DFT results

DFT-PBEsol predicts that Ge3C (space group R3m) has a bulk modulus of 91 GPa. PET-OMAD-S (machine-learned potential) gives Ru5Al3 (space group P-6m2) a bulk modulus of 176 GPa.